{"formula": "TiCo₂Ni", "sg": "P4/mmm, No. 123", "case": "+0.8% biaxial strain in the (100) plane", "xc": "MACE-MPA-0 (machine-learned potential)", "E(ε) − E(0) [meV atom⁻¹]": 1.506, "average in-plane stress (tensile positive) [GPa]": 2.514}
{"formula": "Mg₅SSe₄", "sg": "R3m, No. 160", "xc": "DFT-PBEsol", "directionally averaged hole effective mass (harmonic mean) [m₀]": 0.599}
{"formula": "Cr₃Fe₃Ge₂", "sg": "P6̄m2, No. 187", "xc": "DFT-PBE", "net magnetic moment μ [μB per atom]": 0.74}
{"formula": "GeBiSb₃Te₇", "sg": "P3m1, No. 156", "xc": "rev-vdW-DF2", "computed band gap E_g [eV]": 0.17}
{"formula": "K₃P", "sg": "P6₃/mmc, No. 194", "case": "+3.6% shear strain between [1-100] and [0001]", "xc": "PBE0", "computed band gap E_g [eV]": 1.54}
{"formula": "Zn₄S₃Se", "sg": "P3m1, No. 156", "case": "+1.2% shear strain between [0001] and [1-100]", "xc": "HSE06@PBE", "computed min. direct gap [eV]": 2.468}
{"formula": "CuSe", "sg": "P6₃/mmc, No. 194", "xc": "PBEsol+D3(BJ)", "DOS within ~0.2 eV of E_F [states/eV per atom]": 0.589, "average Fermi velocity [10⁵ m/s]": 5.768}
{"formula": "NaCdBO3", "sg": "C2/c", "xc": "SevenNet-l3i5+D3(BJ) (machine-learned potential)", "volume per atom [Å³ per atom]": 11.9}